Computed values

HfO₂(1̄11) (monoclinic, hydroxylated, 2.3 terminal OH + 2.3 bridging OH + 2.3 H₂O per nm²), surface O atom (bonded to H and Hf, and to Hf of the adsorbate; accepting an H bond from O; 0.3 Å below the adsorbate-free surface's top heavy atom) beside intact adsorbed Hf(NEtMe)4, adsorbed at a surface density of 0.76 × 10¹⁴ per cm²
functional: PBEsol ΔSCF on r2SCAN+rVV10 geometries
remark: its lab check passed, but had no case like this; at best metastable, as a reacted form is lower; a bond of the surface opens
core-level O 1s binding energy (from the vacuum level of the adsorbate-free surface, calibrated to one measured line): 536.00 eV
core-level O 1s binding-energy shift (relative to the substrate's own line): 1.12 eV

low quartz SiO₂(101̄0) with 7.6 vicinal hydroxyls per nm², surface O atom (bonded to Si; accepting an H bond from N, accepting an H bond from O; 0.4 Å below the adsorbate-free surface's top heavy atom) beside reacted HNMe2 (turned into C2H8N (with H from the slab, with no bond to the surface)), adsorbed at a surface density of 0.76 × 10¹⁴ per cm²
functional: r2SCAN ΔSCF on r2SCAN+rVV10 geometries
remark: its lab check passed, but had no case like this; other products may be lower
core-level O 1s binding energy (from the vacuum level of the adsorbate-free surface, calibrated to one measured line): 536.25 eV
core-level O 1s binding-energy shift (relative to the substrate's own line): -1.87 eV
initial-state part of the O 1s shift (relative to the substrate's own line): -1.53 eV
final-state (screening) part of the O 1s shift (relative to the substrate's own line): -0.34 eV

bare m-ZrO₂(1̄11) surface, surface O atom (bonded to 2 Zr, and to Zn of the adsorbate; level with the adsorbate-free surface's top heavy atom) beside intact adsorbed ZnEt2, adsorbed at a surface density of 0.75 × 10¹⁴ per cm²
functional: r2SCAN ΔSCF on r2SCAN+rVV10 geometries
remark: its lab check passed, but had no case like this
core-level O 1s binding energy (from the vacuum level of the adsorbate-free surface, calibrated to one measured line): 534.43 eV
core-level O 1s binding-energy shift (relative to the substrate's own line): -0.72 eV
initial-state part of the O 1s shift (relative to the substrate's own line): -0.77 eV
final-state (screening) part of the O 1s shift (relative to the substrate's own line): 0.05 eV

hydroxylated wurtzite ZnO(101̄0), with 3.0 terminal OH, 3.0 bridging OH and 3.0 H₂O per nm² of surface, surface O atom (bonded to Zn, and to Ti of the adsorbate; 0.1 Å above the adsorbate-free surface's top heavy atom) beside the adsorbed product of the step O-H* + Ti(OiPr)4 → O-Ti(OiPr)3* + iPrOH, adsorbed at a surface density of 0.75 × 10¹⁴ per cm²
functional: PBEsol ΔSCF on r2SCAN+rVV10 geometries
remark: its lab check passed, but had no case like this; the product may have lower forms
core-level O 1s binding energy (from the vacuum level of the adsorbate-free surface, calibrated to one measured line): 534.62 eV
core-level O 1s binding-energy shift (relative to the substrate's own line): -0.43 eV